{"formula": "cubic Rh (rhodium)", "sg": "Fm-3m", "case": "defect pair of interstitial oxygen and off-center fluorine substituting for rhodium, 108-site supercell, pair separation 3.93 Å, 1 common host neighbor, F coordinated by 1 Rh and O by 4 Rh", "xc": "r²SCAN", "remark": "not checked against measurements; may include binding to the vacancy beside F; the interaction reaches far, so further shells and periodic images may matter", "Eb (positive if bound) [eV]": 0.404}
{"formula": "Si(100)-(2×1) with 0.5 ML OH and 0.5 ML H (one of each on every dimer, OH all on one side of the row)", "case": "band of the bend of OH bonded to Si (mixed with the Si-O stretch of OH bonded to Si; 3 modes per cell) at the reacting site before the step O-H* + HfCl4 → O-HfCl3* + HCl, cell covering 1.2 square nanometres", "xc": "r²SCAN+rVV10", "intensity-weighted centroid of the harmonic frequencies [cm^-1]": 911, "harmonic freq. (deuterated, H → D) [cm^-1]": 667}
{"formula": "a-InGaZnO (In:Ga:Zn = 1:2:1)", "case": "O atom (bonded to 1 In and 2 Ga; 2.59 Å from the defect) at an O vacancy with one H 3.9 Å away (charge -1; as H on metal; the missing O was bonded to 2 Ga and 1 Zn; the metals nearest to the vacant site are Ga at 1.3 Å, Ga at 2.1 Å, In at 2.1 Å, Ga at 3.3 Å and Ga at 3.4 Å)", "xc": "r²SCAN", "remark": "such values missed their lab check; a learned potential made the glass; metals trap two of the electrons, and in HSE06 such forms are almost never as stable as charge +1", "C_Q(¹⁷O) [MHz]": 5.35, "asymmetry parameter η of the electric field gradient tensor": 0.54}
{"formula": "a-HfAl2O5", "case": "reaction Al-O + H2 → Al-H + H-O of one molecule with one Al-O bond, one typical bond, r = 1.82 Å, θ(Al–O–Al) = 98°/132° to it, nearest neighbors of attacked Al: 5 O, of leaving O: 3 Al", "xc": "rev-vdW-DF2 on r²SCAN+rVV10 geometries", "remark": "barely checked against measurements; a learned potential made the glass; other bonds change too; probably about 0.2 eV too low, to judge by coupled cluster on molecules; the search is unsure in glasses with a metal; the attacked bond doesn't fully break", "ΔE‡ (relative to the separated gas molecule and glass) [eV]": 2.70, "transition-state energy above the molecule's lowest state beside the bond [eV]": 1.43}
{"formula": "interstitial H in amorphous In-Ge oxide (In:Ge = 5:1)", "case": "charge -1, with H bonded to In at 1.81 Å, In at 2.24 Å, and 2.45 Å from the nearest O", "xc": "r²SCAN", "remark": "a learned potential made the glass; this method's wavenumbers just missed their lab check", "highest harmonic vibrational frequency of H [cm^-1]": 1422, "net charge on H by Bader partitioning [e]": -0.43}
{"formula": "4H-SiC", "sg": "P63mc", "case": "vanadium (V, which isn't a vacancy) on Si's site next to interstitial F, 4H polytype, charge -2, spin 1, on the hexagonal site of Si, about Cs symmetry, nucleus: F with 2 Si at 1.86 Å and 1 V at 1.92 Å, part of the defect, 1.92 Å from the atom with the most spin", "xc": "PBEsol on HSE06 geometries", "net spin within the atom's Voronoi cell [electrons]": 0.040}
{"formula": "antiparallel bilayer ZnI2 (CdI2 structure) in AbC AcB stacking", "case": "atomic planes listed from the bottom, A/B/C for anions and a/b/c for cations", "xc": "r²SCAN+rVV10", "remark": "not checked against measurements", "valence band edge position EV relative to E_vac above the slab (at 0.22 of the path from Γ to M) [eV]": -6.337, "layer-resolved VBM weight (layer 1, numbered bottom to top) [%]": 53, "layer-resolved VBM weight (layer 2, numbered bottom to top) [%]": 47, "M-valley conduction band edge Ec relative to the vacuum level on the upper side [eV]": -4.038, "fraction of the CBM state localized on layer 1 from the bottom [%]": 41, "fraction of the CBM state localized on layer 2 from the bottom [%]": 59}
{"formula": "bare wurtzite ZnO(10-10)", "case": "ordered monolayer of the carboxylic acid C9H18O2 (R-COOH → RCOO* + H*, R = octyl, H* on a surface anion), 4.47 molecules per nm², 3 per cell", "xc": "rev-vdW-DF2", "N_gauche in the tails [per cell]": 0, "mean molecule–substrate bond count [per molecule]": 1.33, "average distance from the adsorbate's O to the surface Zn atoms it is bonded to [Å]": 1.96}
{"formula": "bare Ir(111) substrate", "case": "ordered monolayer of the sulfonic acid C6H6O3S (R-SO3H → RSO3* + ½ H2, R = phenyl), 5.24 molecules/nm², 2 per cell", "xc": "rev-vdW-DF2", "mean molecule–substrate bond count [per molecule]": 3, "average distance from the adsorbate's O to the surface Ir atoms it is bonded to [Å]": 2.25}
{"formula": "monoclinic (P21/c) HfO2 with Si on 6.25% of the cation sites and Ti on 6.25% of the cation sites", "case": "stress-free, one quasi-random Hf28Si2Ti2O64 cell", "xc": "r²SCAN+rVV10", "remark": "a more distorted form of the stress-free monoclinic phase is lower", "average AIM (Bader) charge of Si [e]": 3.29, "average AIM (Bader) charge of Hf [e]": 2.72, "average AIM (Bader) charge of Ti [e]": 2.36, "average AIM (Bader) charge of O [e]": -1.37}
{"formula": "tetragonal rutile tin dioxide", "case": "Al-on-Sn substitution neighboring a F-on-O substitution (Al(Sn)–F(O)), charge +1, spin 1/2, about Cs symmetry, nucleus: F with 2 Sn at 2.18 to 2.19 Å and 1 Al at 2.21 Å, part of the defect, 2.98 Å from the atom with the most spin", "xc": "PBEsol on HSE06 geometries", "remark": "in a test radical the isotropic part was over 25% off the all-electron value", "Fermi contact hyperfine constant for ¹⁹F [MHz]": -5.31, "anisotropic ¹⁹F hyperfine constant b (A∥ = a + 2b) [MHz]": -0.38}
{"formula": "gas-phase dissociation MgCpCl⁻ → MgCl + Cp⁻", "xc": "ωB97M-V//ωB97X-D3(BJ)", "remark": "not checked against measurements", "0 K dissociation energy [eV]": 2.06}